First-principles data

r2SCAN predicts that Ca3Zr2NbN6 (C2/m) has a lightness in the CIE L*a*b* color space of 56, a CIELAB a* of -4, a CIE b* of -13 and a C* value in CIELAB color space of 14.
r2SCAN+rVV10 gives hexagonal vanadium diselenide (VSe2) (P63/mmc) a lightness in the CIE L*a*b* color space of 67, a CIELAB a* of 4, a CIE b* of 4 and a C* value in CIELAB color space of 6.
r2SCAN predicts that orthorhombic Mg2Ir2Ge (Immm) has a lightness in the CIE L*a*b* color space of 75, a CIELAB a* of 0.00, a CIE b* of 8 and a C* value in CIELAB color space of 8.
r2SCAN gives tetragonal Nb4GaSb2 (I4/mcm) a lightness in the CIE L*a*b* color space of 77, a CIELAB a* of 1, a CIE b* of 1 and a C* value in CIELAB color space of 2.